Simulation summary

According to DFT-PBEsol, FeSbP (Pmn2$_1$, No. 31) has a density of states within about 0.2 eV of the Fermi energy of 0.382 states/eV per atom, a shear modulus (VRH average) of 104.4 GPa, an isotropic Young's modulus in the Voigt–Reuss–Hill (VRH) scheme of 253.9 GPa, a Hill-averaged Poisson ratio of 0.216, an aggregate compressional wave velocity V$_P$ of 6.272 km/s and a v$_t$ (polycrystal) of 3.776 km/s.

According to CHGNet 0.3.0 (machine-learned potential), sodium chromium oxide (Na$_3$CrO$_4$) (I-42m, No. 121) has a bulk modulus B of 36 GPa.

At the optPBE-vdW level, Hg$_2$MgSTe$_2$ (I-4m2, No. 119) shows an average volume per atom of 33.0 A^3/atom.

According to SCAN, Sr2AgO2Br (R-3m) has a median optical transition energy E$_{med}$ of 7.820 eV.

According to HLE17, C$_{10}$H$_{14}$N$_4$NiO$_{10}$ (P-1, No. 2) (at 6 GPa) has a magnetic moment of 0.05 Bohr magnetons per atom.

At the DFT-HSE06 level, rock-salt aluminum nitride (+1.5% uniaxial deformation along [001], cell otherwise fixed) shows a theoretical bandgap energy of 5.80 eV. In experiments on unstrained AlN (2H, P63mc), the band gap is 6.2 eV (direct).

According to DFT-PBEsol, chromium palladium aluminum sulfide (Cr$_4$PdAlS$_8$) (F-43m, No. 216) (moments at tetrahedral angles) has a nearest-neighbor distance averaged over all atoms of 2.305 angstrom.

At the DFT-r2SCAN level, β-berlinite (aluminum phosphate) (-2% (0001) biaxial strain) shows a lattice strain perpendicular to the (0001) planes of 2.463 %.